Formula; Space group; Theory; Remark; Enthalpy of formation [eV/atom]; lab value
MoCu3RuNi3 intermetallic; Aem2; HSE06; doubtful: it includes the strain energy of another functional's geometry; 0.3; -
Ge5 Si5 Sn4; R3m; vdW-DF2; -; 0.1; -
H1 Rb1 Se1; P21/m; PBEsol; -; -0.7; -
Hg2 Mg5 S4 Se3; R3m; PBEsol; -; -1.0; -
vanadium boride VB2; R-3m; r2SCAN; -; -0.7; VB2 (P6/mmm): formation enthalpy = -203.76 kJ/mol, or -0.70394 eV/atom (298 K)
Al2 C1 N1 Ti4; P-31m; r2SCAN; -; -1.1; -
C10H8Br2F2Sb2Pt; P-1; PET-MAD-S 1.6 (machine-learned potential); doubtful: it includes the strain energy of another functional's geometry; -0.1; -
Zn4SeSTe2; Ama2; HSE06; -; -0.7; -
H16 O4 P2 Sn6; P-1; rVV10; -; -0.2; -
S3 Se3 Sn2 Zr1; R3; MACE-MPA-0 (machine-learned potential); doubtful: it includes the strain energy of another functional's geometry; -0.7; -
RhAgIr6 intermetallic; P4/mmm; r2SCAN-L; -; 0.2; -
Ge3 Hf1 Si1 W1; C2; r2SCAN+rVV10; doubtful: it includes the strain energy of another functional's geometry; -0.1; -
copper bismuth scandium selenide Cu2BiScSe4; I-42m; MS2; -; -0.5; -
platinum silver sulfide Pt2AgS4; P2/m; vdW-DF3-opt1; doubtful: it includes the strain energy of another functional's geometry; -0.4; -
zinc lead sulfide Zn3Pb5S8; Pm; r2SCAN; -; -0.7; -
S1 Sb2 Se2; R3m; rev-vdW-DF2; -; -0.3; -
B1 N8 Sc1 Y6; P2/m; PET-OMAD-S (machine-learned potential); -; -1.3; -
lanthanum vanadium sulfide LaVS4; I41/a; LDA; -; -1.3; -
Hf2 S1 Te3; C2/m; rev-vdW-DF2; -; -1.0; -
copper cadmium tin telluride Cu2CdSnTe4; Pmm2; PET-MAD-S 1.6 (machine-learned potential); -; -0.3; -
scandium indium sulfide Sc4In3S; Cmmm; PET-OMAD-S (machine-learned potential); -; -0.7; -
C20H12F2N4O4; Cc; SevenNet-l3i5+D3(BJ) (machine-learned potential); -; -0.3; -
titanium manganese selenide TiMnSe4; P2/m; HSE06; doubtful: it includes the strain energy of another functional's geometry; -0.9; -
zirconium vanadium nickel silicide ZrV2NiSi2; R-3m; SevenNet-l3i5 (machine-learned potential); doubtful: it relaxed to a cell whose proportions differ from the given one's by over 8%; -0.1; -